Simulation summary

With DFT-HSE06, we obtain for zirconium tin germanide (Zr5SnGe2) [Fmmm, #69] a density of states within about 0.4 eV of the Fermi level of 0.715 states/eV per atom.

With SOGGA, we obtain for intermetallic SrRhNiGa2 [I-4m2, #119] a density of states within about 0.4 eV of the Fermi level of 0.477 states/eV per atom.

Calculations on ScCu2Si2 [P4/nmm] with DFT-r2SCAN yield a density of states within about 0.4 eV of the Fermi level of 0.276 states/eV per atom.

With HISS, we obtain for a silver-for-magnesium substitution in calcium magnesium zinc germanide (Ca2MgZn4Ge3) [P-4m2, #115] (1 in 4) a density of states within about 0.4 eV of the Fermi level of 0.165 states/eV per atom.

With rev-vdW-DF2, we obtain for a lutetium-for-scandium substitution (next to 4 As and 2 Se) in Sc5As2Se2 [Cmce, #64] (1 in 20) a density of states within about 0.4 eV of the Fermi level of 0.783 states/eV per atom.

With DFT-HSE06, we obtain for P substituting for S (site 2 of 4) in Mo3SnS4Se4 [P3m1] (1 in 12) a density of states within about 0.4 eV of the Fermi level of 0.136 states/eV per atom.

With DFT-r2SCAN, we obtain for a neutral Sn vacancy (5-fold site) in Ba2Mg4Sn3Ge [P-4m2] (30-atom cell) a density of states within about 0.4 eV of the Fermi level of 0.178 states/eV per atom.

Calculations on intermetallic LuScPd2 [Immm, #71] with HSE12s yield a density of states within about 0.4 eV of the Fermi level of 0.506 states/eV per atom.

Calculations on intermetallic LaZnIn [P63mc, #186] with MS0 yield a density of states within about 0.4 eV of the Fermi level of 0.292 states/eV per atom.

Calculations on a neutral tantalum-on-copper antisite in intermetallic Ta4CuGa [P4/mcc, #124] (24-atom cell) with EV93 yield a density of states within about 0.4 eV of the Fermi level of 0.664 states/eV per atom.

Calculations on vanadium cobalt germanide (VCo6Ge) [P4/mmm, #123] with DFT-PBEsol yield a density of states within about 0.4 eV of the Fermi level of 1.279 states/eV per atom, a spin polarisation near the Fermi level of -36.18 % and a largest spin moment on one atom of 1.478 μB.

Calculations on a tungsten-for-vanadium substitution in intermetallic HfVGa [Imma, #74] (1 in 12) with DFT-PBEsol (remark: doubtful: it relaxed to a cell whose proportions differ from the given one's by over 8%) yield a density of states within about 0.4 eV of the Fermi level of 0.883 states/eV per atom.

Calculations on B substituting for C in Ti6C2O [P42/mnm] (25% B) with DFT-r2SCAN yield a density of states within about 0.4 eV of the Fermi level of 0.564 states/eV per atom.

Calculations on a neutral magnesium-on-silver antisite in magnesium silver fluoride (MgAgF4) [P21/c, #14] (24-atom cell) with DFT (LDA) yield a density of states within about 0.4 eV of the Fermi level of 0.352 states/eV per atom.

Calculations on lanthanum indium oxide (La4In2O) [I4/mmm, #139] with DFT-HSE06 yield a density of states within about 0.4 eV of the Fermi level of 0.576 states/eV per atom.

With DFT-HSE06, we obtain for Fr2TaCl6 [Fm-3m] a density of states within about 0.4 eV of the Fermi level of 0.833 states/eV per atom.

With DFT-PBEsol, we obtain for a neutral gallium-on-copper antisite in Ti2Co2Cu2GaAl [P-4m2, #115] (32-atom cell) a density of states within about 0.4 eV of the Fermi level of 0.707 states/eV per atom.

With DFT-HSE06, we obtain for Sb substituting for Ge (site 1 of 3) in La2Pt3HfGe4 [C222] (1 in 12) a density of states within about 0.4 eV of the Fermi level of 0.282 states/eV per atom.

With WC, we obtain for intermetallic Ca2RhZn3 [R-3m, #166] a density of states within about 0.4 eV of the Fermi level of 0.597 states/eV per atom.

Calculations on a neutral vacancy on the niobium sublattice in intermetallic Nb3Zn [Pm-3n, #223] (32-atom cell) with r2SCAN+SOC yield a density of states within about 0.4 eV of the Fermi level of 1.076 states/eV per atom.

With DFT-r2SCAN, we obtain for neutral interstitial germanium in Y8Ge3TeSe4 [R-3m, #166] (32-atom cell) a density of states within about 0.4 eV of the Fermi level of 0.283 states/eV per atom.

Calculations on a silver-for-magnesium substitution in intermetallic Ca4MgAu [F-43m, #216] (1 in 4) with GAM yield a density of states within about 0.4 eV of the Fermi level of 0.863 states/eV per atom.

Calculations on Br substituting for Se (4-fold site) in LaMo6Se8 [R-3] (1 in 16) with DFT (LDA) yield a density of states within about 0.4 eV of the Fermi level of 0.312 states/eV per atom.

With DFT-PBEsol, we obtain for intermetallic IrNiCu4Ag [Cm, #8] a density of states within about 0.4 eV of the Fermi level of 0.708 states/eV per atom and an energy of mixing from IrNiCu5 and IrNiAg5 in the Cm structure of 46.91 meV/atom.